Computed values

When Ta4Nb3 [#166] is calculated with PET-OMAD-S (machine-learned potential), the C44 is 20.65 GPa, the Poisson's ratio from the Hill-averaged bulk and shear moduli is 0.440, the polycrystalline longitudinal elastic wave velocity v_l is 3.736 km s⁻¹, the shear sound speed (polycrystalline) is 1.222 km s⁻¹ and the θ_D^el is 159.1 K.
When Ta6WMo [I4/mmm] is calculated with SevenNet-l3i5 (machine-learned potential), the C44 is 31.74 GPa, the Poisson's ratio from the Hill-averaged bulk and shear moduli is 0.419, the polycrystalline longitudinal elastic wave velocity v_l is 3.867 km s⁻¹, the shear sound speed (polycrystalline) is 1.444 km s⁻¹ and the θ_D^el is 187.4 K.